Computed values

*CH3C(CH3)OH → *CH3C(CH3)O + *H over Ru(0001) | rev-vdW-DF2 (remark: this method missed its lab check) | activation barrier from the adsorbed reactant: 0.73 eV
reaction MoCp(CO)2(NO)* → Mo(CO)2(NO)* + (Cp)* on Mo(110) precovered with 4.6 H per nm², 1.75 nm² cell | rev-vdW-DF2 (remark: this method missed its lab check on clean surfaces' barriers; DFT didn't follow the whole path) | activation barrier from the adsorbed reactant: 2.80 eV | energy of the transition state relative to the gas-phase reactant: -3.28 eV